transition-state theory on optB88-vdW//r²SCAN+rVV10 (no better than guessing on published processes) run on TiN(111), with a full layer of O in the places of the next N, and H on one O in three versus methylated amorphous SiO2 (a model of SiOCH), with 2.8 Si-CH3 and 1.4 OH per nm², initial uptake of bis(ethylcyclopentadienyl)ruthenium with no inhibitor, 10 Pa precursor partial pressure (remark: r2SCAN+rVV10 missed its lab check on sticking probabilities; first steps on ideal surfaces, not a film's selectivity; one patch of a glass that a learned potential made; the slab may have a lower form; this approach missed its lab check on selectivity; uptake on SiOCH may be too high; uptake on oxidised TiN is rough) finished: log₁₀(r(oxidised TiN)/r(SiOCH)), T = 250 °C = 3.9, log₁₀(r(oxidised TiN)/r(SiOCH)), T = 350 °C = 2.5